First-principles data

amorphous SiO2 with 4.1 OH per nm², reaction [C2H3O2]* + HfCp2Me2 → Me* + [C2H3O2]Hf(C5H5)2Me (HfCp2Me2 = bis(cyclopentadienyl)dimethylhafnium) at a full inhibitor layer of acetic acid (bound by AcOH + OH* → C2H3O2* + H2O; 3.4 per nm²), 1.45 nm² cell, gas at 10 Pa | transition-state theory on ωB97M-V//r2SCAN+rVV10 (remark: not checked against measurements; a higher saddle may lie on the way; an unconfirmed saddle; one patch of a glass that a learned potential made; the separated products may be too high; the slab has a lower form; with estimated vibrations) | log10 of the net rate per site in s⁻¹, ignoring competing reactions (150 °C) -6.6 | log10 of the net rate per site in s⁻¹, ignoring competing reactions (250 °C) -5.7 | log10 of the net rate per site in s⁻¹, ignoring competing reactions (350 °C) -5.1
gas-phase dissociative ionization e⁻ + IrCp(C2H4)(CO) → IrCp(CO)⁺ + C2H4 + 2 e⁻ | PBE0-D3(BJ)//ωB97X-D3(BJ) (remark: not checked against measurements) | thermochemical threshold energy at 0 K 9.65 eV
Al$_2$O$_3$(0001) (α phase, clean surface), ordered monolayer of the carboxylic acid C13H10O2 (R-COOH → RCOO* + H*, R = biphenyl-4-yl, H* on a surface anion), 3.41 molecules/nm², 2 per cell | rev-vdW-DF2 (remark: this kind of calculation missed its lab check; such tilts were far too large) | mean tilt of the tails from the surface normal 34.5 degrees
wurtzite-type AlN with lutetium substituted on 33.3% of the cation sites, (0001) thin film under -3% biaxial strain, one quasirandom Al$_{32}$Lu$_{16}$N$_{48}$ supercell | HSE06 on r2SCAN+rVV10 geometries (remark: this method missed its lab check) | calculated band gap (counting any defect levels) 4.45 eV
reaction SiF* → F* + Si* on Si-terminated C49-TiSi2(021) (axes a < c < b) | rev-vdW-DF2 (remark: this method missed its lab check; the surface itself rearranges) | activation barrier from the adsorbed reactant 1.16 eV
the aqueous cleavage of the Si-Si bond of Si(OSiH3)3-SiH3 (a cluster model of silicon under its native oxide) by F⁻, 3 further explicit waters, etchant at 1 mol/L, associative path | ωB97M-V/SMD//B3LYP-D4 (remark: this method missed its lab check) | electronic energy of the product complex relative to the separated reactants -167.2 kJ/mol
cobalt monosilicide [No. 198], free-standing (110) slab, 1.24 nm thick,, 24 layers of atoms, both sides ending in Si and cut 0.58 Å out from the next Co/Si plane, temperature 300 K, conduction along [001] | RPBE on rescaled r2SCAN geometries (remark: not checked against measurements; functionals differ widely on its moments) | ballistic conductance per width (Fermi level shifted by -0.2 eV) 4.01 G₀/nm | ballistic conductance per width (Fermi level shifted by -0.1 eV) 4.48 G₀/nm | ballistic conductance per width (Fermi level shifted by +0.1 eV) 3.64 G₀/nm | ballistic conductance per width (Fermi level shifted by +0.2 eV) 3.76 G₀/nm
F at the Mo/TiN coincidence phase boundary, (110) plane of Mo against the N-terminated (111) plane of TiN, most stable site, solute coverage 1 atom per 0.98 nm², 14:13 coincidence cell, 0.8° rotation, TiN strained 0.2% and -2.7% | r²SCAN (remark: an idealized interface, with no sites tried inside the TiN) | shortest F-Mo distance from the solute 2.07 Å | shortest F-N distance from the solute 2.62 Å | Bader charge of the F solute -0.75 e | Voronoi volume of the F solute 14.1 Å³